slab model of the tetragonal HfO2 (101) surface (P42/nmc, free-standing, 6 cation layers), Miller indices based on a 3.6 × 3.6 × 5.2 Å unit cell, unpassivated, 1 Be_Hf + 1 V_O per 45 Å² cell, Be in the first subsurface cation layer by LDA on r2SCAN+rVV10 geometries (remark: the same calculation in r2SCAN+rVV10 missed its lab check; the doped film is only metastable; the doped film is only metastable with the dopants in the middle) → segregation energy from the film's middle (negative if favorable) -1.581 eV per Be